Computed values

In the lab, TiO2 (Pbca) shows a band gap of 3.0 eV (brookite). According to optPBE-vdW, brookite TiO2 in Pbca has a calculated minimum vertical band gap of 2.288 eV.
According to DFT-PBEsol, Al<sub>5</sub>NbTi<sub>6</sub> in Cmmm, orthorhombic (ε<sub>biax</sub> = +0.8% in the (010) plane) has an electronic density of states near the Fermi level (within about 0.4 eV) of 0.888 states/eV per atom, an energy relative to the unstrained structure of 1.601 meV/atom and a mean in-plane stress σ<sub>∥</sub> (positive = tensile) of 1.916 GPa.
At the DFT (r2SCAN) level, GaCd<sub>2</sub>LiTe<sub>4</sub> in I-42m, tetragonal shows a K<sub>0</sub> of 35 GPa.
According to HSE06+D3(BJ), Zr<sub>2</sub>TiS<sub>5</sub>Se in Cm, monoclinic (ε<sub>biax</sub> = -0.75% in the (001) plane) has an E<sub>onset</sub> (α = 10 μm⁻¹) of 1.894 eV, a reflectance R at λ = 589 nm of 37.56 %, a real refractive index (589 nm) of 3.962, an extinction coefficient at 589 nm of 0.871, a real refractive index (193 nm) of 2.254 and an extinction coefficient at 193 nm of 1.803.
At the DFT-PBEsol level, Ga<sub>2</sub>Mn<sub>2</sub>Y<sub>2</sub>Ge in C2/m, monoclinic shows a wavenumber of the lowest-lying optical phonon at the Brillouin zone centre (negative if imaginary) of 74.93 cm-1.
At the HSE12s level, NiPdSn2 in P21/m shows a calculated band gap E<sub>g</sub> of 0.0 eV.
According to hybrid DFT (HSE06), Sn<sub>4</sub>CuCo<sub>2</sub>Ni in C2/m, monoclinic has a calculated band gap E<sub>g</sub> of 0.0 eV.
At the PET-OMat-S (machine-learned potential) level, Mn3Co3Pt2Ni2 in P4mm (remark: without LO-TO splitting) shows a highest Γ-point phonon frequency of 258 cm-1.
According to r2SCAN+D3(BJ), PuNTe in P4/nmm, tetragonal has an electronic density of states near the Fermi level (within about 0.2 eV) of 0.606 states/eV per atom, a spin polarisation of the electronic states near the Fermi level of 40.32 % and a largest local spin magnetic moment μ<sub>spin</sub> of 3.543 μ_B.
According to DFT (r2SCAN), Ga<sub>2</sub>NiRh<sub>3</sub> in P-3m1, trigonal (-1% [1-100] uniaxial strain) has a volume of 13 A^3/atom.
According to DFT (r2SCAN), In2GaAl5N8 in Cm has a calculated band gap E<sub>g</sub> of 2.4 eV.
At the PET-OMat-S (machine-learned potential) level, GaPtSr in P2<sub>1</sub>3, cubic shows a G<sub>H</sub> of 13.28 GPa, an E<sub>VRH</sub> of 36.94 GPa, an elastic tensor component C<sub>11</sub> of 70.46 GPa, an elastic tensor component C<sub>12</sub> of 49.42 GPa, an elastic tensor component C<sub>44</sub> of 15.52 GPa and a polycrystalline Poisson's ratio ν (Hill average) of 0.391.
According to HSE06+D3(BJ), C<sub>3</sub>Se<sub>2</sub> in Cmce, orthorhombic has an electron effective mass of 1.00 m0.
According to r2SCAN+rVV10, Pb2SeTe in Cm has a lattice parameter a of 12.32 Å, a length of lattice vector b of 4.390 Å, a cell parameter along the c axis of 4.684 Å, a mass density of 8.143 g/cc, a mean nearest-neighbour distance of 2.908 Å and a lattice angle β of the conventional cell of 90.45 °.
According to hybrid DFT (HSE06), ScMgNO in Pbcm, orthorhombic (under 3 GPa pressure) has an electron effective mass of 0.63 m0.
At the r2SCAN-L level, CrMnF<sub>6</sub> in R-3, rhombohedral (constrained to the CdCrF<sub>6</sub> lattice) shows an electronic density of states near the Fermi level (within about 0.2 eV) of 0.609 states/eV per atom, a spin polarisation of the electronic states near the Fermi level of 100 % and a largest local spin magnetic moment μ<sub>spin</sub> of 3.731 μ_B.
At the DFT (LDA) level, Pb3Hg2S5 in C2/m (remark: doubtful: it includes the strain energy of another functional's geometry) shows a ΔH<sub>f</sub> of -0.4 eV atom⁻¹.
According to DFT-PBEsol, AlGa<sub>5</sub>P<sub>4</sub>Sb<sub>2</sub> in Pmm2, orthorhombic (remark: doubtful: the gap is so narrow that the bands may be inverted) has an electron effective mass of 0.11 m0.
According to PET-OMAD-S (machine-learned potential), Sn<sub>2</sub>TiWSe<sub>8</sub> in C2/m, monoclinic has a ΔH<sub>f</sub> of -0.5 eV atom⁻¹.
According to MACE-MPA-0 (machine-learned potential), SnCd<sub>2</sub>GeP<sub>3</sub>As in Pm, monoclinic has a polycrystalline transverse sound velocity of 1.757 km/s and a Debye characteristic temperature from elastic data of 199.5 K.
At the v2-sregTM level, Al<sub>3</sub>NiRhPt in P4mm, tetragonal (under uniaxial strain of +2.4% in the [110] direction, other dimensions fixed) shows a calculated band gap E<sub>g</sub> of 0.0 eV.
At the DFT-PBEsol level, TaAuAgLiTe<sub>4</sub> in P222, orthorhombic shows a ΔH<sub>f</sub> of -0.3 eV atom⁻¹.
According to hybrid DFT (HSE06), AuYOTe in Cmme, orthorhombic (constrained to the YAuOSe lattice) has a calculated band gap E<sub>g</sub> of 0.7 eV.
According to DFT-PBEsol, LaHO<sub>2</sub> in P2<sub>1</sub>/m, monoclinic (constrained to the TbHO<sub>2</sub> lattice) (remark: doubtful) has an electron effective mass of 2.85 m0.
According to DFT-PBEsol, Mn<sub>5</sub>Ba<sub>5</sub>O<sub>13</sub> in P4/m, tetragonal has a total magnetic moment per atom of 0.8 μB/atom.
At the SevenNet-l3i5 (machine-learned potential) level, CuAg5 in Cmmm (+1.5% biaxial strain in the (001) plane) shows a volume of 17 A^3/atom.
At the DFT-PBEsol level, Bi<sub>2</sub>ZnZr<sub>6</sub> in P-62m, hexagonal shows an electronic density of states near the Fermi level (within about 0.2 eV) of 0.570 states/eV per atom.
According to PET-OMat-S (machine-learned potential), Fe<sub>4</sub>WV<sub>5</sub> in P4/mmm, tetragonal has a G<sub>H</sub> of 68.99 GPa, an E<sub>VRH</sub> of 185.7 GPa, an elastic tensor component C<sub>11</sub> of 280.6 GPa, an elastic tensor component C<sub>12</sub> of 172.6 GPa, an elastic tensor component C<sub>13</sub> of 149.0 GPa and an elastic tensor component C<sub>33</sub> of 306.9 GPa.
At the DFT-PBEsol level, BiYLa<sub>2</sub>Te<sub>2</sub> in Imm2, orthorhombic (+1.2% [001] uniaxial strain) shows a volume of 32 A^3/atom.
According to GW (G0W0 from PBE), ZrHfO<sub>4</sub> in P-4m2, tetragonal (ε<sub>biax</sub> = +2.4% in the (001) plane) has a calculated minimum vertical band gap of 5.410 eV.
According to hybrid DFT (HSE06), AuPt<sub>5</sub>P in P4/mmm, tetragonal (remark: doubtful: it includes the strain energy of another functional's geometry) has a ΔH<sub>f</sub> of -0.3 eV atom⁻¹.
At the DFT-PBEsol level, NiRh<sub>2</sub> in C2/m, monoclinic (constrained to the Co<sub>2</sub>Ni lattice) shows an electronic density of states near the Fermi level (within about 0.2 eV) of 1.475 states/eV per atom, a spin polarisation of the electronic states near the Fermi level of -1.84 % and a largest local spin magnetic moment μ<sub>spin</sub> of 0.096 μ_B.